DFT results

## nitrogen (#71)
HSE06+D3 results
unit cell dimension b: 4.666 Å
ρ_calc: 1.093 g cm⁻³
average distance from each atom to its closest neighbor: 1.102 Å
minimum first-shell distance around N: 1.102 Å
d_max from N to its first coordination shell: 1.102 Å
expt.: N2 (solid, Pa-3): density 1.026 g/cm³ (solid at low temperature)